Calculated properties

1. surface reaction CH3OH(ads) → CH3(ads) + OH(ads) on C6H6-covered Mo(321) (1.2 C6H6 per nm²), A = 1.67 nm²: r2SCAN+rVV10//rev-vdW-DF2 (remark: not checked against measurements) reaction energy (each species adsorbed separately) -2.52 eV
2. reaction Al(iPr-amd)Cl* → Al(iPr-amd)* + Cl* on Al-terminated Ni2Al3(10-11), iPr-amd: N,N'-diisopropylacetamidinate: optB88-vdW//rev-vdW-DF2 (remark: this method puts whole depositions too far uphill) reaction energy (each species adsorbed separately) 0.26 eV
3. amorphous GeSe, reaction Ge-Ge + NH3 → Ge-NH2 + H-Ge of one molecule with one Ge-Ge bond, at one 2.6 Å bond picked as typical, with the attacked Ge bonded to 3 Se and 1 Ge, and the leaving Ge to 2 Se and 1 Ge at angles of 94° and 103° to the bond: PBE0-D3(BJ) on r2SCAN+rVV10 geometries (remark: the same calculation in r2SCAN+rVV10 missed its lab check on reaction energies; a learned potential made the glass; the attacked bond doesn't fully break) reaction energy (from the free gas and the empty glass, negative if favourable) 1.60 eV
4. surface reaction HCOOH(ads) → HCO(ads) + OH(ads) on CO-covered Ru(0001) (5.9 CO per nm²), A = 1.02 nm²: optB88-vdW//rev-vdW-DF2 (remark: not checked against measurements; an adsorbed state may be short-lived) reaction energy (each species adsorbed separately) -0.35 eV
5. the reaction CHCCH(CH)O* → CHCHO* + CHC* on Rh(100): RPBE//rev-vdW-DF2 (remark: not checked against measurements) reaction energy (each species adsorbed separately) -0.93 eV
6. the reaction SiF2CH3* → CH3* + SiF2* on Si/Ti-terminated Ti5Si3(0001): RPBE//rev-vdW-DF2 (remark: not checked against measurements; the program warned about an electronic state) reaction energy (each species adsorbed separately) -0.02 eV
7. Ge(001)-(2×1)-H surface, reaction SiH3(g) + H* → SiH4(g) (abstraction by a radical) at a surface Sn atom next to Ge, surface supercell of 2.56 nm²: HSE06-D3(BJ)//r2SCAN+rVV10 with a CCSD(T) cluster correction (remark: not checked against measurements) reaction energy (from the separated reactants to the separated products) -1.21 eV, reaction energy (from the separated reactants to the adsorbed products, before desorption) -1.49 eV, desorption energy of the gaseous product 0.28 eV
8. 3C-SiC(001)-2×1 with H on all other surface sites, reaction H(g) + F* → HF(g) (abstraction by a radical) at a surface Si atom, H on an adjacent Si, 1.52 nm² surface cell: r2SCAN+rVV10 (remark: not checked against measurements) reaction energy (from the separated reactants to the separated products) 0.31 eV
9. reaction CHCCHC* → 2 CHC* on Ni/Si-terminated NiSi(010) (axes b < a < c): optB88-vdW//rev-vdW-DF2 (remark: not checked against measurements; the surface itself rearranges) reaction energy (each species adsorbed separately) 0.33 eV
10. reaction NiCpN* → Ni(Cp)* + N* on Al-terminated NiAl(100): r2SCAN+rVV10//rev-vdW-DF2 (remark: this method puts whole depositions too far uphill) reaction energy (each species adsorbed separately) -1.53 eV
11. *O3 → *O2 + *O on CH2CHCH2*-precovered Ir(211), 1.8 CH2CHCH2* nm⁻², A = 1.09 nm²: optB88-vdW//rev-vdW-DF2 (remark: not checked against measurements; a stray imaginary mode, so a lower structure may lie near; an adsorbed state may be short-lived; it may split as it lands) reaction energy (each species adsorbed separately) -2.87 eV
12. α-cristobalite SiO2(101) with a single-silanol surface concentration of 4.9 × 10¹⁴ cm⁻², reaction O-H* + [Cu(iPr-amd)]2 → O-Cu2(iPr-amd)* + HiPr-amd (first ligand exchange; iPr-amd = N,N'-diisopropylacetamidinato), simulation cell of area 1.63 nm²: HSE06-D3(BJ)//r2SCAN+rVV10 with a ωB97M-V cluster correction (remark: not checked against measurements) reaction energy (from the separated reactants to the separated products) -0.15 eV
13. reaction Ta((CH3)3CN)(N(CH3)2)2(NH2)* → Ta((CH3)3CN)(HN(CH3)2)(N(CH3)2)(NH)* on N-terminated ε-TaN(10-11): r2SCAN+rVV10//rev-vdW-DF2 (remark: this method puts whole depositions too far uphill) reaction energy (each species adsorbed separately) 0.08 eV
14. In2O3 in non-crystalline form, reaction In-O + H2 → In-H + H-O of one molecule with one In-O bond, for one 2.13 Å bond chosen for a low-energy transition state, attacked In bonded to 5 O, leaving O bonded to 4 In at 102°, 112° and 141° to that bond: PBE0-D3(BJ) on r2SCAN+rVV10 geometries (remark: the same calculation in r2SCAN+rVV10 missed its lab check on reaction energies; a learned potential made the glass; other bonds change too; the search is unsure in glasses with a metal; reducing the cations instead may be far more favourable; includes a lasting rearrangement of the glass) reaction energy (from the free gas and the empty glass, negative if favourable) 0.28 eV
15. β-ZrF4(100), ligand transfer F* + Al(CH3)3 → CH3* + AlF(CH3)2, which hands CH3 to a top Zr atom (originally bonded to 6 F; already with 1 CH3 in place of as many F), 1.54 nm² cell: HSE06-D3(BJ)//r2SCAN+rVV10 (remark: not checked against measurements; the product has a lower form) reaction energy (from the separated reactants to the separated products) 0.83 eV, desorption energy of the gaseous product 1.44 eV
16. surface reaction W(C2H5)Cl4* + H* ⟶ WCl4* + C2H6* on the W(110) slab: optB88-vdW//rev-vdW-DF2 (remark: this method puts whole depositions too far uphill) reaction energy (each species adsorbed separately) 0.09 eV